{"formula": "monoclinic Pb8C5Ge3", "sg": "Pm", "case": "10 GPa", "xc": "r2SCAN meta-GGA", "cell volume per atom [Å^3/atom]": 19}
{"formula": "monoclinic ordered CaSiSe1.5Te1.5", "sg": "Cm", "xc": "vdW-DF-cx", "remark": "doubtful: it includes the strain energy of another functional's geometry", "formation enthalpy [eV per atom]": -0.6}
{"formula": "monoclinic AlGa5Sb6", "sg": "Pm", "xc": "PET-OMat-S (machine-learned potential)", "bulk elastic modulus [GPa]": 47}
{"formula": "orthorhombic V2HfO6", "sg": "C222", "case": "-3% equibiaxial strain in (100), other strain components zero", "xc": "vdW-DF-C09", "net spin moment [μB/atom]": 0.2}
{"formula": "tetragonal SnZrBa2O6", "sg": "P4/mmm", "case": "+2.4% equibiaxial strain in (001), other strain components zero", "xc": "DFT (PBEsol)", "mean NN distance [Å]": 2.265, "minimum distance from Sn to its nearest neighbors [Å]": 2.047, "d_max from Sn to its first coordination shell [Å]": 2.133}
{"formula": "monoclinic ordered Ge2.5Si0.5N4", "sg": "Pm", "case": "uniaxial [001] strain of -2%", "xc": "MACE-MPA-0 (machine-learned potential)", "cell volume per atom [Å^3/atom]": 12}
{"formula": "monoclinic WNbAsP3", "sg": "Cm", "case": "8 GPa", "xc": "r²SCAN+rVV10", "average DOS within approximately ±0.2 eV of the Fermi level [states/eV per atom]": 0.359}
{"formula": "tetragonal CdBi2S4", "sg": "I-42d", "case": "8 GPa", "xc": "DFT (PBE)", "computed Eg (direct) [eV]": 1.252}
{"formula": "Pb2SrZr3O9", "sg": "P4/mmm", "case": "on the lattice of Ba2SrZr3O9", "xc": "HSE06 hybrid DFT", "computed E_gap [eV]": 3.9}
{"formula": "tetragonal Ta2SrNa2Te7", "sg": "I4/mmm", "xc": "DFT (PBEsol)", "formation enthalpy [eV per atom]": -0.4}
{"formula": "tetragonal ordered In0.5Al0.5N", "sg": "P4/mmm", "xc": "r2SCAN meta-GGA", "computed E_gap [eV]": 1.9, "experiment": "In0.5Al0.5N (alloy, wurtzite, P63mc): optical gap = 2.56 eV (film, sputtered on sapphire, degenerate n-type 10^20-10^21 cm-3, Burstein-Moss shifted)"}
{"formula": "rhombohedral antimony(III) sulfide", "sg": "R-3m", "xc": "rVV10", "computed Eg (direct) [eV]": 0.263, "experiment": "Sb2S3 (Pnma): smallest direct gap = 1.72 eV (single crystal, direct, optical absorption)"}
{"formula": "delta3-molybdenum mononitride", "case": "uniaxial [0001] strain of +3%", "xc": "MS2", "average DOS within approximately ±0.4 eV of the Fermi level [states/eV per atom]": 0.425}
{"formula": "rhombohedral TaLi2SbO6", "sg": "R3", "xc": "DFT (PBEsol)", "frequency of the lowest Γ-point optical mode (negative values denote imaginary frequencies) [1/cm]": 168.7, "mean high-frequency relative permittivity": 4.634, "directionally averaged long-wavelength refractive index": 2.153, "ne − no": 0.051}
{"formula": "FeRu3Zn2Pb2", "sg": "I4mm", "xc": "DFT-LDA", "net spin moment [μB/atom]": 0.4}
{"formula": "rhombohedral BaCs4Br6", "sg": "R-3c", "case": "uniaxial [11-20] strain of +2.4%", "xc": "HSE06@PBE", "computed Eg (direct) [eV]": 5.340}
{"formula": "hexagonal LaLi4Rb", "sg": "P6/mmm", "case": "uniaxial [0001] strain of -1%", "xc": "DFT (PBEsol)", "average DOS within approximately ±0.2 eV of the Fermi level [states/eV per atom]": 0.874, "strain-induced change in total energy [meV per atom]": 0.209, "tension-positive uniaxial stress [GPa]": -0.123}
{"formula": "tetragonal SnTiSr2O6", "sg": "P4/mmm", "case": "uniaxial [100] strain of +0.5%", "xc": "MACE-MPA-0 (machine-learned potential)", "cell volume per atom [Å^3/atom]": 13}
{"formula": "trigonal Al10WTa", "sg": "P312", "xc": "DFT (PBE)", "lattice parameter a [Å]": 4.949, "cell length c [Å]": 8.966, "density [g/cm3]": 5.540, "mean NN distance [Å]": 2.770}
{"formula": "hexagonal ordered Sn0.25Ge0.75", "sg": "P63mc", "case": "ε_biax = -1% in the (0001) plane", "xc": "r2SCAN meta-GGA", "cell volume per atom [Å^3/atom]": 25}
{"formula": "tetragonal ordered CsTa0.5Nb0.5O3", "sg": "P4/mmm", "xc": "MACE-MPA-0+D3(BJ) (machine-learned potential)", "cell volume per atom [Å^3/atom]": 14}
{"formula": "orthorhombic ordered ZnS0.2Se0.6Te0.2", "sg": "Imm2", "xc": "PET-OMAD-S (machine-learned potential)", "cell volume per atom [Å^3/atom]": 23}
{"formula": "cubic niobium(IV) carbide", "sg": "F-43m", "xc": "DFT (PBEsol)", "elastic modulus C44 [GPa]": 73.62}
{"formula": "Fe9CoPtPd", "sg": "Pm", "xc": "MS2", "net spin moment [μB/atom]": 2.3}